Computed values

Calculations on Al2Ga4Au3 in P-3m1, No. 164 with r²SCAN yield a calculated energy gap of 0.00 eV. With HSE06, we obtain for Ruddlesden–Popper V2Sr3O7 a calculated energy gap of 1.93 eV. With HSE06, we obtain for titanite-type CaSi2O5 in C2/c a calculated energy gap of 6.96 eV. Calculations on ScCu3O3 in P2/c, No. 13 (no spin) with r²SCAN yield a calculated energy gap of 0.72 eV. With GW (G0W0 from r2SCAN), we obtain for RbTlI2Br2 in C2/c a calculated energy gap of 3.45 eV. With r2SCAN+U+rVV10, we obtain for MoF6 in Pnma, No. 62 a calculated energy gap of 4.56 eV. Calculations on IrMg3O6 in R3, No. 146 with HSE06 yield a calculated energy gap of 1.88 eV. Calculations on In2GeTe4 in P-1, No. 2 with r2SCAN+rVV10 yield a calculated energy gap of 0.64 eV. Calculations on KBaSbO4 in P4/nmm with HSE06 yield a calculated energy gap of 3.65 eV. With HSE06, we obtain for FeCuSe2 in P1, No. 1 a calculated energy gap of 1.13 eV. With r²SCAN, we obtain for RhCo2Fe2 in R-3m, No. 166 a calculated energy gap of 0.00 eV. With G0W0 with spin-orbit coupling, we obtain for VBiO4 in Ama2, No. 40 a calculated energy gap of 3.66 eV. As measured, Ta2CaO6 (phase not stated) has a band gap of 4.0 eV. With r²SCAN, we obtain for Ta2CaO6 in Pmc21, No. 26 a calculated energy gap of 3.53 eV. Calculations on YSi2N3 in Pba2, No. 32 with r²SCAN yield a calculated energy gap of 0.09 eV. Calculations on Mo2ZnO6 in P1, No. 1 with r²SCAN yield a calculated energy gap of 0.77 eV. Calculations on MgAlGeN3 in Cc with r²SCAN yield a calculated energy gap of 3.77 eV. Calculations on GaCuPd5CoS2 in C222, No. 21 with PBEsol yield a calculated energy gap of 0.00 eV. With r²SCAN, we obtain for MnRu3Ge6 in Pcc2 a calculated energy gap of 0.00 eV. Calculations on Na6Cd2O2(O2)3 in R3m with HSE06 yield a calculated energy gap of 1.34 eV. Calculations on TiBiSiO5 in Pna21, No. 33 (no spin) with r2SCAN+U+rVV10 yield a calculated energy gap of 1.87 eV. With HSE06, we obtain for RuLaSiO5 in C2/c, No. 15 a calculated energy gap of 2.10 eV. With r²SCAN, we obtain for InTa3N6 in C2/m a calculated energy gap of 0.95 eV. With r2SCAN+rVV10, we obtain for Zn2NiAs2Br2 in P-3m1, No. 164 a calculated energy gap of 0.00 eV. With r2SCAN+rVV10, we obtain for GaBi2AgO5 in Pcca, No. 54 a calculated energy gap of 1.58 eV.